Calculated properties

| compound | space group | system | functional | remark | mean electron effective mass [m_e] |
|---|---|---|---|---|---|
| CdPb4Se2Te3 | I4mm | - | r2SCAN+rVV10 | - | 0.16 |
| WTeO6 | P6/mmm | -1.2% equibiaxial strain in (11-20) | PBEsol | - | 0.26 |
| SnS2 | Fd-3m | shear strain of +1.2% between the [001] and [110] directions | HSE06 | - | 0.42 |
| MgSr2AsPO8 | R3m | - | mBJ | - | 0.52 |
| Ge4SSeTe2 | C2/m | - | AM05 | doubtful: the gap is so narrow that the bands may be inverted | 0.08 |
| C8H8I4 | P21/c | - | r2SCAN+D3(BJ) | - | 1.72 |
| AlCdAsTe | R3m | - | r2SCAN | - | 0.10 |
| C2MgN2Se2 | P21/c | - | LDA | - | 1.11 |
| MoLiRbO4 | P31c | - | r2SCAN | doubtful | 4.35 |
| InLa3Ba3O9 | R3 | - | WC | - | 0.47 |
| C24H14N2O2Te2 | P21/c | - | HSE06+D3 | doubtful: two programs disagree under rVV10 | 4.50 |
| C3H6N8 | P-1 | under 0.5 GPa | HSE06+D3(BJ) | - | 3.77 |
| MgCN2 | P63/mmc | - | PBEsol | - | 0.74 |
| AgS2TaO7 | Cmcm | - | rev-vdW-DF2 | doubtful | 2.15 |
| Mg2CdZnTe4 | I-42m | +2% biaxial strain in the (001) plane, other dimensions held | PBEsol | - | 0.12 |
| ScB4N5 | Imm2 | - | mTASK | doubtful | 0.76 |
| Ni2PbBr6 | P-31m | - | optB88-vdW+U | doubtful | 2.06 |
| Al2BaO4 | P6322 | - | PBEsol | - | 0.43 |
| NaAs3O4Br2 | Amm2 | - | LDA | - | 0.37 |
| TlLa2RbSe4 | P-6m2 | - | HSE12s | - | 0.75 |
| HgK2SiTe4 | I-42m | uniaxial strain ∥ [001]: -0.75% | mBJ | - | 0.39 |
| C14H4S12 | P-1 | +1% uniaxial strain along [010] | rVV10 | - | 2.49 |
| KCsI2O6 | Pm | +0.75% equibiaxial strain in (001) | vdW-DF-cx | - | 0.63 |
| Sc2Ca3O6 | I4/mmm | - | HSE06 | - | 1.43 |
| MgPb5Se6 | R32 | - | HLE17 | - | 0.69 |
| P4SeO7 | P-1 | under 4 GPa | TASK | - | 0.85 |
| LiK4RbAs2 | R-3m | - | HSE06 | - | 0.17 |
| Al4CdSbAs3Se | Pm | +2.25% equibiaxial strain in (100) | PBEsol | - | 0.08 |
| Al6ScBN8 | P3m1 | - | r2SCAN | - | 1.21 |
| Bi2Ge2O7 | Fd-3m | uniaxial strain ∥ [001]: +2.4% | PBEsol | - | 0.57 |
| CsGeTaS5 | P-1 | - | GLLB-SC | doubtful | 0.60 |
| TiCaAs2O8 | P-3 | - | optB86b-vdW | doubtful | 1.55 |